DFT results

At the r²SCAN with semicore states level, a Ga atom (bonded to 4 O at 1.80 to 1.89 Å) (the higher in coupling of 2 such) in non-crystalline In-Ga oxide of metal composition In:Ga = 2:1 (defect-free, quenched sample 1) (remark: such values missed their lab check; a learned potential made the glass) shows a C_Q(⁷¹Ga) of 20.9 MHz.
According to r2SCAN, Nb on In's site in bixbyite In2O3 [Ia-3] (in its lowest form at each charge) (remark: not checked against measurements) has a trace of the relaxation volume tensor for q = +2, EF at the VBM of -1.6 Å³, a relaxation volume at charge +2, Fermi level at the bottom of the conduction band of 9.3 Å³, a lowest (most negative or least positive) strain derivative of the formation energy among defect orientations, (001) biaxial tension, charge state +2, Fermi level at the valence band maximum of 12 meV/%, a biaxial strain coefficient of the defect formation energy ((001) plane, tensile positive), highest value over all orientations, charge state +2, Fermi energy at the valence-band edge of 24 meV/%, a strain sensitivity of the defect formation energy under [110] uniaxial tensile stress, signed minimum over orientations (q = +2, Fermi level at VBM) of -3 meV/% and a max ∂E_form/∂ε for [110] uniaxial stress, tension positive, maximum taken over orientations, charge state q = +2, εF = VBM of 11 meV/%.